Compound, System, Method, Remark, Result
α-Al₂O₃, "point defect As_O, net magnetization 0 μB (q = +5), 1 μB (q = +4)", HISS, it has rearranged away from the named sites; an unsure charge correction; such values missed their lab check, "vertical optical emission energy, conduction band to defect, charge +5 before capture 5.37 eV; vertical photoionization energy for electron emission from charge state +4 8.04 eV; vertical optical emission energy, defect to valence band, charge +4 before capture 1.41 eV; vertical optical transition energy for hole ionization at q = +5 4.08 eV"
the gas-phase dissociative electron attachment e⁻ + AuMe(PF3) → AuMe + PF3⁻, -, CCSD(T)//ωB97X-D3(BJ), not checked against measurements, thermodynamic threshold energy at 0 K 1.87 eV
oxygen vacancy (V_O) in amorphous indium tin oxide with In:Sn = 9:1, -, r²SCAN, "a learned potential made the glass; not checked against measurements; the RPA puts such levels lower in energy; some of its traps are shallow in r2SCAN, and may ionise in a larger cell; leaves out sites that trap nothing; at some sites another trap is over 1 eV lower", "std. dev. of the charge-state transition level ε(+2/0) over sites 0.51 eV; standard deviation of the (+2/0) charge transition level over sites, after any downhill hop in each charge state 0.45 eV; standard deviation over sites of the +2/0 transition level, both charges at one site 0.47 eV"
the reaction SiH3* → SiH2* + H* on Ru/Si-terminated CsCl-type RuSi(110) precovered with 14.4 Si per nm², 0.97 nm² cell, harmonic transition-state theory on optB88-vdW//rev-vdW-DF2, "the same calculation in rev-vdW-DF2 missed its lab check on clean surfaces' barriers; the surface itself rearranges; the barrier may be too high, as the path starts above the reactants' lowest state", log10(kf/s⁻¹) at 200 °C 2.0; log10(kf/s⁻¹) at 300 °C 3.7; log10(kf/s⁻¹) at 400 °C 4.9; log10 of the backward rate constant in site⁻¹ s⁻¹ at 300 °C and unit coverages 3.6